Simulation summary

- triclinic Sr4TiN4(10-1) surface (space group P-1): DFT-r2SCAN E_vac − E_VBM 1.95 eV
- triclinic sodium tetratellurite (Na2Te4O9) (space group P-1), (010) face: DFT-r2SCAN E_vac − E_VBM 6.26 eV
- monoclinic CsGaS3(110) surface (space group P2_1/c): DFT-r2SCAN E_vac − E_VBM 4.65 eV
- rhombohedral magnesium cyanamide (MgCN2) (space group R-3m), (01-12) face: r²SCAN+rVV10 E_vac − E_VBM 5.65 eV
- rhombohedral titanium disulfide (TiS2) (space group R-3m), (0001) face: r²SCAN+rVV10 E_vac − E_VBM 6.08 eV
- trigonal rubidium iron molybdate (RbFeMo2O8) (space group P-3), (0001) face: r²SCAN+U+rVV10 E_vac − E_VBM 6.43 eV
- tetragonal CaBi2S2F4(114) surface (space group I4/mmm): DFT-r2SCAN E_vac − E_VBM 5.42 eV
- orthorhombic AgCd2InS4(110) surface (space group Pmn2_1): DFT-r2SCAN E_vac − E_VBM 6.03 eV